Calculated properties

crystal & symmetry & system & functional & computed band gap [eV] \\
\hline
TaNbC2 & R3m & (11-20) surface, 6.2 Å film & N12 & 0.00 \\
U2W & No. 139 & - & r2SCAN & 0.00 \\